Relaxed structures from a DFT study of Ti substituting for Si at the Σ5 (210)[001] symmetric tilt grain boundary in fluorite NiSi2

They can include metastable forms and reference structures, such as a clean host or a free molecule. Learned potentials proposed many of the starting structures, and made any amorphous part.

A periodic cell (Ni84Si167Ti), relaxed in r2SCAN with the first 42 atoms held:
252
Lattice="10.7722 0 0 5.3861 12.0437 0 0 0 25.7388" pbc="T T T"
Si 12.147 4.046 0.102
Si 4.014 4.057 0.12
Ni 2.696 5.966 0.09
Si 9.455 10.068 0.102
Si 12.093 10.079 0.12
Ni 10.775 11.988 0.09
Si 9.263 4.115 0.163
Si 6.57 10.136 0.163
Si 6.797 3.93 0.279
Si 14.876 9.952 0.279
Ni 10.621 0.058 0.409
Ni 7.928 6.08 0.409
Si 1.195 1.73 1.262
Si 4.316 1.717 1.298
Si 9.155 1.817 1.287
Si 12.395 7.739 1.298
Si 6.462 7.84 1.287
Si 9.274 7.751 1.262
Ni 6.696 1.787 1.36
Ni 4.003 7.809 1.36
Ni 10.716 3.628 1.915
Ni 8.023 9.65 1.915
Ni 5.268 3.761 1.99
Ni 13.347 9.783 1.99
Si 3.988 5.501 23.761
Si 6.817 5.533 23.784
Si 9.336 5.643 23.813
Si 12.13 5.596 23.805
Si 12.068 11.523 23.761
Si 9.437 11.618 23.805
Si 14.896 11.555 23.784
Si 6.643 11.665 23.813
Ni 5.478 3.757 24.126
Ni 10.667 3.772 24.136
Ni 7.974 9.794 24.136
Ni 13.557 9.779 24.126
Si 9.615 1.795 24.716
Si 6.922 7.817 24.716
Si 6.573 1.77 24.83
Si 3.88 7.792 24.83
Si 2.765 2.062 25.245
Si 10.844 8.084 25.245
Si 12.141 5.445 2.311
Si 3.985 5.642 2.295
Si 9.443 11.467 2.298
Si 12.063 11.663 2.287
Si 6.72 5.475 2.421
Si 9.373 5.475 2.355
Si 6.684 11.496 2.352
Si 14.801 11.495 2.421
Ni 2.701 1.212 3.017
Ni 10.78 7.23 3.017
Ni 8.153 1.229 3.191
Ni 5.46 7.239 3.225
Si 6.716 2.997 3.593
Si 12.119 3.018 3.648
Si 9.418 9.026 3.647
Si 14.797 9.014 3.594
Si 4.005 3.039 3.692
Si 9.456 3.018 3.734
Si 6.766 9.033 3.737
Si 12.089 9.048 3.69
Ni 10.727 10.889 4.139
Ni 8.103 4.839 4.19
Ni 2.658 4.877 4.159
Ni 5.421 10.863 4.194
Si 1.391 0.589 4.84
Si 4.024 0.611 4.833
Si 6.711 0.602 4.821
Si 9.484 0.601 4.85
Si 9.466 6.602 4.838
Si 12.1 6.635 4.842
Si 4.044 6.606 4.888
Si 6.773 6.595 4.907
Ni 5.372 2.391 5.483
Ni 10.846 2.387 5.504
Ni 8.148 8.387 5.507
Ni 13.46 8.41 5.487
Si 4.031 4.224 5.999
Si 6.749 4.19 5.991
Si 9.453 4.207 6.004
Si 12.152 4.229 6.013
Si 6.777 10.217 5.997
Si 9.451 10.238 5.992
Si 12.106 10.247 5.969
Si 14.829 10.214 5.978
Ni 8.107 12.011 6.65
Ni 13.467 12.029 6.553
Ni 5.404 5.964 6.687
Ni 10.787 5.993 6.653
Si 9.448 1.742 7.234
Si 1.391 1.761 7.271
Si 4.059 1.774 7.287
Si 6.74 1.766 7.258
Si 6.771 7.749 7.273
Si 4.053 7.773 7.275
Si 9.452 7.775 7.292
Si 12.144 7.786 7.29
Ni 5.439 9.584 7.746
Ni 2.714 3.596 7.783
Ni 8.112 3.578 7.752
Ni 10.785 9.619 7.768
Si 12.135 11.42 8.347
Si 14.861 11.398 8.3
Si 12.132 5.372 8.448
Si 6.771 11.375 8.441
Si 9.443 11.396 8.446
Si 4.083 5.338 8.509
Si 6.744 5.326 8.492
Si 9.457 5.363 8.451
Ni 10.794 1.103 9.041
Ni 5.413 1.126 9.078
Ni 8.102 7.128 9.1
Ni 13.492 7.121 9.067
Si 9.47 2.941 9.534
Si 6.784 2.949 9.635
Si 1.357 2.955 9.578
Si 6.747 8.949 9.572
Si 4.057 8.97 9.61
Si 9.461 8.988 9.591
Si 12.172 9.012 9.616
Si 4.041 2.959 9.653
Ni 13.531 10.806 9.956
Ni 5.419 4.708 10.281
Ni 10.802 4.756 10.256
Ni 8.109 10.762 10.259
Si 6.791 0.397 10.898
Si 1.251 0.464 10.918
Si 4.127 0.498 10.887
Si 12.197 6.534 10.917
Si 9.409 6.551 10.947
Si 9.486 0.328 10.964
Si 4.027 6.445 10.951
Si 6.8 6.415 10.981
Ni 2.619 2.214 11.282
Ni 8.201 2.255 11.251
Ni 5.414 8.307 11.287
Ni 10.8 8.343 11.29
Si 9.247 4.231 11.847
Si 6.562 10.231 11.863
Si 12.285 4.223 11.975
Si 9.619 10.265 11.979
Ti 13.298 10.151 12.226
Si 5.305 3.921 12.378
Ni 10.935 11.991 12.914
Si 4.133 1.876 13.001
Si 9.574 1.897 13.032
Si 6.733 1.957 12.965
Ni 13.45 6.05 12.99
Si 6.874 7.928 13.031
Si 3.935 8.032 13.004
Si 1.244 2.043 13.143
Si 12.176 8.003 13.074
Si 9.373 8.1 13.149
Ni 8.219 5.978 13.199
Ni 5.378 11.897 13.221
Si 6.888 4.287 14.118
Si 9.684 4.19 14.154
Ni 12.16 4.188 14.241
Si 3.755 4.263 14.158
Si 6.915 10.209 14.19
Ni 9.45 10.244 14.249
Si 14.9 10.216 14.201
Si 11.825 10.233 14.265
Ni 2.812 2.191 14.834
Ni 8.133 2.394 14.787
Ni 5.447 8.366 14.806
Ni 10.825 8.222 14.913
Si 4.111 0.332 15.182
Si 9.455 0.532 15.242
Si 6.719 0.56 15.199
Si 12.166 6.378 15.155
Si 6.779 6.541 15.234
Si 4.001 6.568 15.161
Si 1.314 0.516 15.278
Si 9.394 6.522 15.297
Ni 5.367 4.783 15.875
Ni 13.444 10.821 15.936
Ni 10.694 4.778 16.084
Ni 7.976 10.804 16.091
Si 1.371 3.001 16.454
Si 6.731 2.995 16.517
Si 4.042 9.012 16.534
Si 9.406 9.025 16.499
Si 4.051 2.965 16.55
Si 9.393 2.984 16.612
Si 6.701 8.992 16.624
Si 12.122 8.992 16.579
Ni 5.414 1.144 17.03
Ni 13.494 7.159 17.013
Ni 10.743 1.166 17.073
Ni 8.037 7.161 17.088
Si 4.05 5.398 17.698
Si 6.673 5.404 17.711
Si 12.114 5.425 17.743
Si 12.12 11.425 17.734
Si 14.772 11.442 17.731
Si 9.414 11.45 17.744
Si 9.39 5.419 17.777
Si 6.686 11.453 17.785
Ni 2.697 3.626 18.349
Ni 8.011 3.623 18.374
Ni 5.322 9.643 18.381
Ni 10.762 9.648 18.364
Si 1.333 1.824 18.866
Si 4.047 1.795 18.861
Si 6.697 1.785 18.879
Si 9.395 1.808 18.885
Si 4.001 7.801 18.874
Si 6.697 7.82 18.892
Si 9.404 7.837 18.873
Si 12.125 7.811 18.861
Ni 2.69 0.048 19.546
Ni 8.055 0.022 19.53
Ni 5.353 6.033 19.517
Ni 10.77 6.067 19.545
Si 6.697 4.254 20.142
Si 9.405 4.278 20.119
Si 12.116 4.26 20.145
Si 6.715 10.3 20.123
Si 14.778 10.278 20.146
Si 4.009 4.239 20.161
Si 9.415 10.282 20.157
Si 12.09 10.266 20.165
Ni 5.365 2.413 20.648
Ni 10.744 2.445 20.628
Ni 13.443 8.434 20.645
Ni 8.046 8.462 20.633
Si 6.721 0.64 21.319
Si 1.346 0.695 21.338
Si 9.399 0.657 21.307
Si 4.027 6.657 21.313
Si 6.7 6.672 21.301
Si 9.425 6.714 21.338
Si 4.001 0.669 21.371
Si 12.079 6.689 21.37
Ni 8.07 4.92 21.902
Ni 5.378 10.942 21.904
Ni 2.673 4.897 21.951
Ni 10.752 10.92 21.954
Si 6.74 3.052 22.428
Si 9.395 3.095 22.412
Si 6.7 9.115 22.415
Si 14.818 9.074 22.426
Si 4.039 3.048 22.513
Si 12.076 3.082 22.509
Si 9.382 9.103 22.51
Si 12.118 9.069 22.513
Ni 2.653 1.308 23.137
Ni 8.069 1.268 23.115
Ni 5.374 7.288 23.112
Ni 10.731 7.33 23.137

A periodic cell (Ni84Si167Ti), relaxed in r2SCAN with the first 42 atoms held:
252
Lattice="10.7722 0 0 5.3861 12.0437 0 0 0 25.7388" pbc="T T T"
Si 12.147 4.046 0.102
Si 4.014 4.057 0.12
Ni 2.696 5.966 0.09
Si 9.455 10.068 0.102
Si 12.093 10.079 0.12
Ni 10.775 11.988 0.09
Si 9.263 4.115 0.163
Si 6.57 10.136 0.163
Si 6.797 3.93 0.279
Si 14.876 9.952 0.279
Ni 10.621 0.058 0.409
Ni 7.928 6.08 0.409
Si 1.195 1.73 1.262
Si 4.316 1.717 1.298
Si 9.155 1.817 1.287
Si 12.395 7.739 1.298
Si 6.462 7.84 1.287
Si 9.274 7.751 1.262
Ni 6.696 1.787 1.36
Ni 4.003 7.809 1.36
Ni 10.716 3.628 1.915
Ni 8.023 9.65 1.915
Ni 5.268 3.761 1.99
Ni 13.347 9.783 1.99
Si 3.988 5.501 23.761
Si 6.817 5.533 23.784
Si 9.336 5.643 23.813
Si 12.13 5.596 23.805
Si 12.068 11.523 23.761
Si 9.437 11.618 23.805
Si 14.896 11.555 23.784
Si 6.643 11.665 23.813
Ni 5.478 3.757 24.126
Ni 10.667 3.772 24.136
Ni 7.974 9.794 24.136
Ni 13.557 9.779 24.126
Si 9.615 1.795 24.716
Si 6.922 7.817 24.716
Si 6.573 1.77 24.83
Si 3.88 7.792 24.83
Si 2.765 2.062 25.245
Si 10.844 8.084 25.245
Si 12.137 5.443 2.304
Si 3.982 5.641 2.288
Si 9.441 11.467 2.306
Si 12.06 11.661 2.289
Si 6.719 5.473 2.424
Si 9.37 5.47 2.359
Si 6.677 11.494 2.36
Si 14.799 11.495 2.424
Ni 2.695 1.208 3.017
Ni 10.777 7.229 3.009
Ni 8.15 1.215 3.216
Ni 5.456 7.241 3.22
Si 6.714 2.99 3.596
Si 12.109 3.01 3.645
Si 9.418 9.028 3.642
Si 14.791 9.014 3.599
Si 4.006 3.026 3.691
Si 9.449 3.017 3.733
Si 6.756 9.04 3.733
Si 12.084 9.046 3.69
Ni 2.654 4.867 4.137
Ni 10.729 10.883 4.138
Ni 8.1 4.839 4.196
Ni 5.407 10.863 4.199
Si 1.379 0.592 4.847
Si 4.019 0.602 4.831
Si 9.461 6.606 4.833
Si 12.097 6.624 4.828
Si 6.722 0.573 4.864
Si 9.458 0.578 4.899
Si 4.031 6.6 4.871
Si 6.769 6.599 4.898
Ni 5.376 2.374 5.475
Ni 10.826 2.382 5.489
Ni 8.141 8.402 5.491
Ni 13.449 8.399 5.485
Si 4.027 4.214 5.982
Si 6.735 4.182 5.987
Si 9.449 4.196 6.013
Si 12.149 4.22 6.003
Si 6.757 10.219 6.005
Si 9.451 10.244 5.998
Si 12.097 10.234 5.979
Si 14.815 10.203 5.99
Ni 10.786 5.994 6.636
Ni 8.097 12.009 6.64
Ni 5.386 5.968 6.661
Ni 13.455 11.977 6.656
Si 9.429 1.733 7.238
Si 6.743 7.758 7.233
Si 6.73 1.743 7.267
Si 1.367 1.76 7.275
Si 4.067 1.763 7.293
Si 4.037 7.769 7.274
Si 9.451 7.779 7.261
Si 12.136 7.78 7.293
Ni 5.406 9.581 7.745
Ni 2.731 3.604 7.773
Ni 8.086 3.568 7.751
Ni 10.785 9.618 7.766
Si 9.433 5.368 8.424
Si 12.115 5.378 8.447
Si 6.75 11.37 8.425
Si 9.43 11.402 8.44
Si 6.729 5.331 8.456
Si 4.081 5.353 8.498
Si 14.793 11.325 8.456
Si 12.156 11.358 8.494
Ni 10.738 1.062 9.023
Ni 8.077 7.138 9.016
Ni 5.419 1.104 9.085
Ni 13.48 7.148 9.083
Si 9.427 2.929 9.548
Si 6.758 8.955 9.531
Si 6.767 2.934 9.624
Si 4.08 8.957 9.635
Si 9.416 8.992 9.551
Si 12.105 8.993 9.64
Ti 1.343 2.966 9.691
Si 4.052 2.959 9.653
Ni 8.098 10.774 10.244
Ni 5.438 4.713 10.267
Ni 10.717 4.82 10.286
Ni 13.492 10.721 10.269
Si 9.485 0.381 10.932
Si 1.275 0.49 10.887
Si 4.152 0.482 10.934
Si 4.026 6.443 10.934
Si 6.817 6.413 10.927
Si 9.304 6.544 10.933
Si 12.159 6.57 10.895
Si 6.733 0.408 10.95
Ni 8.147 2.251 11.276
Ni 5.498 8.276 11.263
Ni 10.67 8.301 11.265
Ni 2.701 2.183 11.357
Si 6.55 10.259 11.843
Si 9.143 4.263 11.858
Si 12.287 4.279 11.979
Si 9.578 10.268 11.98
Si 5.305 3.945 12.378
Si 13.4 9.977 12.374
Ni 5.451 0.006 13.02
Si 9.597 1.918 13.014
Si 6.704 1.967 12.995
Ni 13.466 6.085 12.978
Si 6.884 7.935 13.041
Si 4.022 7.996 12.97
Si 12.147 7.992 12.993
Si 4.144 1.917 13.064
Si 1.292 2.084 13.162
Si 9.363 8.099 13.159
Ni 8.215 5.987 13.341
Ni 5.551 11.994 13.265
Si 9.728 4.201 14.14
Si 6.881 4.293 14.135
Si 14.966 10.32 14.127
Ni 12.163 4.218 14.224
Si 3.771 4.295 14.175
Si 7.02 10.223 14.151
Ni 9.469 10.24 14.244
Si 11.874 10.294 14.196
Ni 8.146 2.397 14.782
Ni 5.441 8.424 14.791
Ni 2.823 2.256 14.881
Ni 10.899 8.269 14.867
Si 4.106 0.367 15.18
Si 6.736 0.568 15.186
Si 9.489 0.552 15.22
Si 12.184 6.393 15.168
Si 4.026 6.597 15.176
Si 6.785 6.575 15.242
Si 1.366 0.545 15.296
Si 9.447 6.562 15.313
Ni 5.384 4.814 15.892
Ni 13.475 10.829 15.893
Ni 10.715 4.795 16.093
Ni 8.009 10.82 16.096
Si 1.371 3.02 16.477
Si 6.748 3.014 16.514
Si 4.055 9.032 16.526
Si 9.448 9.043 16.471
Si 4.081 2.995 16.578
Si 9.408 3.002 16.605
Si 6.712 9.022 16.612
Si 12.16 9.009 16.568
Ni 5.434 1.152 17.012
Ni 13.51 7.171 17.016
Ni 10.752 1.174 17.069
Ni 8.063 7.201 17.079
Si 4.061 5.41 17.709
Si 6.702 5.432 17.71
Si 12.134 5.438 17.749
Si 12.143 11.434 17.703
Si 9.439 11.46 17.747
Si 14.785 11.45 17.713
Si 9.397 5.437 17.772
Si 6.7 11.46 17.777
Ni 2.707 3.635 18.363
Ni 8.024 3.637 18.371
Ni 5.333 9.656 18.381
Ni 10.791 9.658 18.355
Si 1.34 1.832 18.868
Si 4.063 1.801 18.859
Si 6.71 1.796 18.873
Si 9.405 1.817 18.878
Si 4.017 7.816 18.874
Si 6.713 7.838 18.885
Si 12.139 7.821 18.858
Si 9.423 7.857 18.871
Ni 8.064 0.026 19.512
Ni 2.7 0.056 19.541
Ni 5.371 6.048 19.514
Ni 10.778 6.076 19.54
Si 6.708 4.262 20.14
Si 9.414 4.286 20.119
Si 12.121 4.266 20.15
Si 6.724 10.309 20.122
Si 9.43 10.289 20.147
Si 14.785 10.285 20.142
Si 4.024 4.25 20.166
Si 12.103 10.273 20.163
Ni 5.377 2.418 20.645
Ni 10.748 2.45 20.628
Ni 13.453 8.439 20.644
Ni 8.059 8.474 20.631
Si 6.73 0.641 21.311
Si 1.352 0.699 21.335
Si 9.403 0.66 21.3
Si 4.035 6.663 21.312
Si 6.711 6.683 21.3
Si 9.43 6.72 21.334
Si 4.008 0.674 21.37
Si 12.086 6.695 21.37
Ni 8.075 4.925 21.902
Ni 5.382 10.947 21.902
Ni 10.758 10.924 21.95
Ni 2.678 4.902 21.951
Si 6.745 3.056 22.428
Si 9.398 3.096 22.411
Si 6.705 9.119 22.412
Si 14.824 9.078 22.427
Si 4.043 3.049 22.511
Si 12.079 3.085 22.509
Si 9.387 9.108 22.511
Si 12.121 9.071 22.511
Ni 2.655 1.309 23.136
Ni 8.071 1.268 23.112
Ni 5.378 7.29 23.111
Ni 10.734 7.331 23.136

A periodic cell (Ni84Si167Ti), relaxed in r2SCAN with the first 42 atoms held:
252
Lattice="10.7722 0 0 5.3861 12.0437 0 0 0 25.7388" pbc="T T T"
Si 12.147 4.046 0.102
Si 4.014 4.057 0.12
Ni 2.696 5.966 0.09
Si 9.455 10.068 0.102
Si 12.093 10.079 0.12
Ni 10.775 11.988 0.09
Si 9.263 4.115 0.163
Si 6.57 10.136 0.163
Si 6.797 3.93 0.279
Si 14.876 9.952 0.279
Ni 10.621 0.058 0.409
Ni 7.928 6.08 0.409
Si 1.195 1.73 1.262
Si 4.316 1.717 1.298
Si 9.155 1.817 1.287
Si 12.395 7.739 1.298
Si 6.462 7.84 1.287
Si 9.274 7.751 1.262
Ni 6.696 1.787 1.36
Ni 4.003 7.809 1.36
Ni 10.716 3.628 1.915
Ni 8.023 9.65 1.915
Ni 5.268 3.761 1.99
Ni 13.347 9.783 1.99
Si 3.988 5.501 23.761
Si 6.817 5.533 23.784
Si 9.336 5.643 23.813
Si 12.13 5.596 23.805
Si 12.068 11.523 23.761
Si 9.437 11.618 23.805
Si 14.896 11.555 23.784
Si 6.643 11.665 23.813
Ni 5.478 3.757 24.126
Ni 10.667 3.772 24.136
Ni 7.974 9.794 24.136
Ni 13.557 9.779 24.126
Si 9.615 1.795 24.716
Si 6.922 7.817 24.716
Si 6.573 1.77 24.83
Si 3.88 7.792 24.83
Si 2.765 2.062 25.245
Si 10.844 8.084 25.245
Si 12.14 5.441 2.298
Si 3.982 5.638 2.283
Si 9.447 11.461 2.306
Si 12.057 11.659 2.286
Si 6.719 5.47 2.421
Si 9.37 5.47 2.358
Si 6.676 11.488 2.362
Si 14.8 11.49 2.427
Ni 2.7 1.2 3.013
Ni 10.781 7.226 3.009
Ni 8.143 1.207 3.214
Ni 5.454 7.231 3.216
Si 6.712 2.986 3.596
Si 12.109 2.997 3.639
Si 9.419 9.026 3.636
Si 14.792 9.006 3.595
Si 4.012 3.016 3.688
Si 9.442 3.006 3.725
Si 6.754 9.032 3.725
Si 12.089 9.045 3.691
Ni 2.658 4.856 4.127
Ni 10.734 10.881 4.146
Ni 8.096 4.832 4.195
Ni 5.405 10.846 4.207
Si 1.381 0.568 4.833
Si 4.017 0.593 4.833
Si 9.461 6.6 4.824
Si 12.11 6.62 4.819
Si 6.731 0.565 4.875
Si 9.45 0.558 4.896
Si 4.031 6.589 4.869
Si 6.762 6.588 4.899
Ni 5.379 2.365 5.482
Ni 10.817 2.351 5.477
Ni 8.135 8.396 5.471
Ni 13.459 8.393 5.48
Si 4.021 4.198 5.969
Si 6.74 4.174 6.002
Si 9.452 4.18 5.992
Si 12.131 4.198 5.961
Si 6.752 10.197 6.018
Si 9.451 10.225 5.998
Si 12.106 10.223 5.985
Si 14.825 10.185 6.01
Ni 10.803 5.973 6.615
Ni 8.091 11.991 6.644
Ni 5.375 5.945 6.663
Ni 13.47 11.964 6.671
Si 9.445 1.716 7.248
Si 6.743 7.739 7.224
Si 9.459 7.761 7.226
Si 1.348 1.722 7.251
Si 4.054 1.74 7.275
Si 6.735 1.73 7.27
Si 4.045 7.759 7.278
Si 12.141 7.772 7.282
Ni 8.116 3.545 7.745
Ni 2.67 3.559 7.711
Ni 5.416 9.563 7.785
Ni 10.789 9.595 7.766
Si 9.475 5.327 8.398
Si 12.143 5.357 8.408
Si 6.755 11.349 8.444
Si 9.425 11.362 8.439
Si 4.023 5.309 8.452
Si 6.717 5.31 8.483
Si 12.153 11.347 8.492
Si 14.813 11.327 8.47
Ni 10.78 1.083 9.037
Ni 8.1 7.087 8.95
Ni 5.399 1.077 9.069
Ni 13.482 7.136 9.072
Si 1.346 2.941 9.537
Si 9.414 8.959 9.541
Si 3.971 2.895 9.575
Si 6.76 2.923 9.603
Si 9.466 2.935 9.558
Si 6.771 8.837 9.58
Si 12.136 8.998 9.64
Si 4.081 8.949 9.674
Ni 5.314 4.601 10.174
Ni 10.838 4.732 10.224
Ni 8.08 10.731 10.247
Ni 13.504 10.759 10.278
Si 9.455 6.537 10.686
Si 1.243 0.45 10.929
Si 6.714 0.445 10.944
Si 9.497 0.424 10.93
Si 4.085 0.482 10.887
Si 4.068 6.428 10.905
Si 12.188 6.535 10.89
Ti 6.918 6.081 11.183
Ni 2.592 2.216 11.251
Ni 8.169 2.301 11.278
Ni 5.479 8.223 11.305
Ni 10.704 8.29 11.256
Si 9.053 4.452 11.801
Si 6.507 10.211 11.834
Si 12.333 4.237 11.934
Si 9.577 10.243 11.965
Si 5.295 3.956 12.341
Si 13.389 9.984 12.38
Ni 13.464 6.082 12.938
Ni 5.373 0.05 12.966
Si 9.605 1.923 13.018
Si 4.059 1.951 12.974
Si 6.679 1.984 12.973
Si 4.007 8.002 12.989
Si 12.145 7.988 12.998
Si 1.261 2.096 13.135
Si 6.84 7.918 13.103
Si 9.448 8.102 13.188
Ni 5.572 11.945 13.304
Ni 8.21 6.107 13.594
Si 3.76 4.319 14.146
Si 9.711 4.27 14.111
Si 6.862 4.351 14.12
Si 7.043 10.176 14.136
Si 14.949 10.323 14.149
Ni 12.141 4.241 14.197
Ni 9.47 10.242 14.23
Si 11.861 10.349 14.179
Ni 8.14 2.442 14.749
Ni 2.812 2.275 14.837
Ni 5.4 8.443 14.839
Ni 10.947 8.317 14.901
Si 4.092 0.385 15.157
Si 6.717 0.618 15.167
Si 9.494 0.581 15.197
Si 12.189 6.404 15.155
Si 4.014 6.606 15.186
Si 1.368 0.555 15.287
Si 6.756 6.622 15.344
Si 9.493 6.62 15.409
Ni 5.363 4.823 15.881
Ni 13.46 10.895 15.89
Ni 10.736 4.809 16.1
Ni 8.008 10.824 16.083
Si 1.38 3.032 16.463
Si 6.742 3.034 16.501
Si 9.455 9.061 16.483
Si 14.799 9.079 16.544
Si 4.063 3.005 16.553
Si 9.406 3.031 16.577
Si 6.706 9.04 16.63
Si 12.179 9.064 16.593
Ni 5.419 1.171 17.002
Ni 13.503 7.196 17.023
Ni 10.754 1.201 17.053
Ni 8.068 7.238 17.146
Si 4.049 5.425 17.707
Si 6.702 5.447 17.704
Si 9.435 11.476 17.739
Si 12.133 11.464 17.708
Si 14.783 11.485 17.708
Si 9.401 5.451 17.774
Si 12.14 5.451 17.759
Si 6.696 11.477 17.764
Ni 2.711 3.644 18.358
Ni 8.023 3.653 18.359
Ni 5.323 9.684 18.386
Ni 10.79 9.681 18.367
Si 1.338 1.848 18.859
Si 4.06 1.813 18.852
Si 6.705 1.813 18.86
Si 9.406 1.836 18.866
Si 4.017 7.833 18.877
Si 12.132 7.837 18.864
Si 6.703 7.869 18.915
Si 9.432 7.881 18.906
Ni 8.062 0.047 19.51
Ni 2.694 0.068 19.532
Ni 5.369 6.059 19.507
Ni 10.778 6.085 19.546
Si 6.708 4.272 20.137
Si 9.411 4.293 20.116
Si 12.121 4.274 20.147
Si 6.722 10.322 20.125
Si 14.777 10.302 20.147
Si 4.025 4.259 20.162
Si 9.424 10.303 20.151
Si 12.107 10.29 20.168
Ni 5.376 2.426 20.639
Ni 10.747 2.458 20.623
Ni 13.452 8.45 20.645
Ni 8.056 8.491 20.653
Si 1.349 0.707 21.331
Si 6.729 0.652 21.311
Si 9.402 0.672 21.299
Si 4.031 6.668 21.31
Si 6.712 6.689 21.3
Si 9.427 6.728 21.338
Si 4.006 0.682 21.365
Si 12.09 6.701 21.375
Ni 2.679 4.904 21.949
Ni 8.074 4.929 21.9
Ni 10.757 10.932 21.95
Ni 5.378 10.957 21.903
Si 6.745 3.06 22.425
Si 9.397 3.101 22.409
Si 6.698 9.128 22.419
Si 14.825 9.084 22.428
Si 4.043 3.052 22.508
Si 12.078 3.088 22.507
Si 9.39 9.116 22.518
Si 12.118 9.077 22.512
Ni 2.655 1.311 23.134
Ni 8.071 1.272 23.112
Ni 5.376 7.291 23.109
Ni 10.734 7.333 23.137
